[r2SCAN+rVV10] wurtzite AlN with Sc on 50% of the cation sites, stress-free, one quasi-random Al24Sc24N48 cell, single domain: piezoelectric constant e33 = 3.94 C/m², piezoelectric constant e31 = -0.94 C/m², piezoelectric constant e15 = -0.12 C/m², piezoelectric constant e31,f of a clamped film = -5.43 C/m²
[HSE06 hybrid DFT] polar orthorhombic (Pca21) ZrO2 with Gd on 6.25% of the cation sites and Ta on 6.25% of the cation sites, stress-free, one quasi-random Zr28Gd2Ta2O64 cell, single domain, axis 1 the long one and 3 along the polarization as counted from fluorite (remark: not checked against measurements): piezoelectric constant e33 = -1.49 C/m², piezoelectric constant e31 = -2.18 C/m², piezoelectric constant e32 = -1.81 C/m², piezoelectric constant e15 = -0.33 C/m², piezoelectric constant e24 = 0.68 C/m²
[DFT (PBEsol)] wurtzite GaN doped with Zn on 18.8% of cation sites and charge-compensated by vacancies on 6.25% of the N sites, stress-free, one quasi-random Ga39Zn9N45 cell, single domain (remark: not checked against measurements; the gap is narrow, which makes responses unsure): piezoelectric constant e33 = 0.80 C/m², piezoelectric constant e31 = -0.45 C/m², piezoelectric constant e15 = -0.28 C/m², piezoelectric constant e31,f of a clamped film = -0.68 C/m²
[DFT-LDA] wz-GaN:Mg,Sn with 4.17% Mg and 4.17% Sn as percentages of all cation sites, stress-free, one quasi-random Ga44Mg2Sn2N48 cell, single domain (remark: not checked against measurements): piezoelectric constant e33 = 0.89 C/m², piezoelectric constant e31 = -0.49 C/m², piezoelectric constant e15 = -0.34 C/m², piezoelectric constant e31,f of a clamped film = -0.72 C/m²
[r2SCAN meta-GGA] wurtzite Al0.67Sc0.33N with Y on 8.33% of the cation sites, (0001) film at +3% biaxial strain, one quasi-random Al28Sc16Y4N48 cell, single domain (remark: not checked against measurements; functionals disagree widely): piezoelectric constant e33 = 3.62 C/m²
[r2SCAN meta-GGA] wz-Al0.75Sc0.25N:Zn,Si with 8.33% Zn and 8.33% Si as percentages of all cation sites, stress-free, one quasi-random Al28Sc12Si4Zn4N48 cell, single domain (remark: not checked against measurements): piezoelectric constant e33 = 2.05 C/m², piezoelectric constant e31 = -0.65 C/m², piezoelectric constant e15 = -0.28 C/m², piezoelectric constant e31,f of a clamped film = -1.64 C/m²
[r2SCAN meta-GGA] wz-AlN:Ca,Si with 8.33% Ca and 8.33% Si as percentages of all cation sites, (0001) film at -1% biaxial strain, one quasi-random Al40Ca4Si4N48 cell, single domain (remark: not checked against measurements): piezoelectric constant e33 = 1.27 C/m², piezoelectric constant e31 = -0.56 C/m², piezoelectric constant e15 = -0.43 C/m², piezoelectric constant e31,f of a clamped film = -0.96 C/m²
[r2SCAN+rVV10] wurtzite GaN with Zn on 12.5% of the cation sites and Ti on 12.5% of the cation sites, stress-free, one quasi-random Ga36Zn6Ti6N48 cell, single domain (remark: not checked against measurements): piezoelectric constant e33 = 0.98 C/m², piezoelectric constant e31 = -0.44 C/m², piezoelectric constant e15 = -0.24 C/m², piezoelectric constant e31,f of a clamped film = -0.77 C/m²
[r2SCAN+rVV10] Hf0.5Zr0.5O2 (polar orthorhombic Pca2₁) doped with Sr on 3.12% of the cation sublattice and charge-balanced by vacancies on 1.56% of O sites, (111) film at -3% biaxial strain, one quasi-random Zr16Hf15SrO63 cell, single domain, axis 1 the long one and 3 along the polarization as counted from fluorite (remark: not checked against measurements): piezoelectric constant e33 = -2.61 C/m², piezoelectric constant e31 = -1.16 C/m², piezoelectric constant e32 = -2.24 C/m², piezoelectric constant e15 = -0.12 C/m², piezoelectric constant e24 = 0.70 C/m²
[r2SCAN meta-GGA] ZrO2 (polar orthorhombic Pca2₁) doped with Sr on 3.12% of the cation sublattice and charge-balanced by vacancies on 1.56% of O sites, (111) film at +1% biaxial strain, one quasi-random Zr31SrO63 cell, single domain, axis 1 the long one and 3 along the polarization as counted from fluorite (remark: not checked against measurements): piezoelectric constant e33 = -1.31 C/m², piezoelectric constant e31 = -2.09 C/m², piezoelectric constant e32 = -1.98 C/m², piezoelectric constant e15 = -0.39 C/m², piezoelectric constant e24 = 0.64 C/m²
[DFT-LDA] polar orthorhombic (Pca21) Hf0.5Zr0.5O2 with Sc on 6.25% of the cation sites and compensating vacancies on 1.56% of the O sites, (001) film at -2% biaxial strain, one quasi-random Hf15Zr15Sc2O63 cell, single domain, axis 1 the long one and 3 along the polarization as counted from fluorite (remark: not checked against measurements; functionals disagree widely): piezoelectric constant e33 = -0.85 C/m²
[HSE06 hybrid DFT] Er-doped wurtzite AlN with Er on 41.7% of cation sites, stress-free, one quasi-random Al28Er20N48 cell, single domain (remark: not checked against measurements): piezoelectric constant e33 = 2.22 C/m², piezoelectric constant e31 = -0.73 C/m², piezoelectric constant e15 = -0.33 C/m², piezoelectric constant e31,f of a clamped film = -2.11 C/m²